DFT results

We ran HSE06 on wurtz-stannite MgCu2SiSe4 (applied [010]–[100] shear of +2.25%) and found that its computed E_g is 2.11 eV.

When HfNbMo2C4 (space group Cmmm) is calculated with TM, the computed E_g is 0.00 eV.

When Sr2LuWO6 (space group C2/m, monoclinic) (applied [100]–[010] shear of +6.75%) is calculated with r2SCAN+D3(BJ), the computed E_g is 0.00 eV.

We ran PBEsol on SrCdO2 (space group P4/mmm) (remark: doubtful: the gap is so narrow that the bands may be crossed or inverted) and found that its computed E_g is 0.04 eV.

When MgTe (space group P4_2/mnm, tetragonal) is calculated with GW (G0W0 from r2SCAN), the computed E_g is 4.08 eV. As measured, MgTe (phase not stated) has a band gap of 3.49 eV.

When TiS3 (space group Cmcm, orthorhombic) (biaxially strained by +1.5% in the (010) plane) is calculated with HSEsol, the computed E_g is 1.00 eV. As measured, unstrained TiS3 (P21/m) has a band gap of 1.3 eV.

When ordered CsSr0.5Ca0.5IBr2 (space group I4/mmm, tetragonal) is calculated with LDA+U, the computed E_g is 3.70 eV.

We ran M06-HF on ordered Na0.5Rb0.5BiS2 (space group C2, monoclinic) and found that its computed E_g is 6.72 eV.

When Pd3Au2Sn (space group P2/m, monoclinic) is calculated with HSE06, the computed E_g is 0.00 eV.

When K2SCl6 (space group C2/m, monoclinic) is calculated with HISS, the computed E_g is 3.14 eV.

When Ti2Li (space group I4/mmm, tetragonal) is calculated with HISS, the computed E_g is 0.00 eV.

When CsSnCO3F (space group P-6m2, hexagonal) is calculated with mBJ, the computed E_g is 3.92 eV.

We ran HSE06 on CaCoRuGe2 (space group I-4m2) and found that its computed E_g is 0.00 eV.

When ordered Mg0.8Zn0.2O (space group I4/m, tetragonal) is calculated with r2SCAN, the computed E_g is 4.11 eV.

When InGa2AlN2As2 (space group Pm) (at 6 GPa) is calculated with LDA, the computed E_g is 0.00 eV.

We ran HSE06 on CuAlSeTe (space group I2_12_12_1, orthorhombic) and found that its computed E_g is 1.82 eV.

When VNbWC3 (space group I4mm, tetragonal) (under uniaxial strain of +1.5% in the [100] direction) is calculated with WC, the computed E_g is 0.00 eV.

We ran BEEF-vdW on ordered YTe0.5Se0.5 (space group R3m, rhombohedral) (under uniaxial strain of -1.5% in the [11-20] direction) and found that its computed E_g is 0.00 eV.

When ordered FeAl1.5Ga0.5 (space group C2, monoclinic) is calculated with HSE06, the computed E_g is 0.68 eV.

When SrO3 (space group Aea2) is calculated with HSE06, the computed E_g is 4.52 eV.

When IBrCl2 (space group Cm, monoclinic) is calculated with HSE06+D3(BJ) (remark: doubtful: this method may have relaxed the cell to another structure than the given one), the computed E_g is 2.98 eV.

We ran HSEsol on Zr5VC6 (space group P-3m1) (on the lattice of Ta5VC6) and found that its computed E_g is 0.00 eV.

We ran HSE06+D3 on In2TeS4 (space group C2/m, monoclinic) (biaxially strained by -0.75% in the (001) plane) and found that its computed E_g is 1.77 eV.

When Ca3BeN2O (space group P4/mmm, tetragonal) is calculated with SCAN, the computed E_g is 1.69 eV.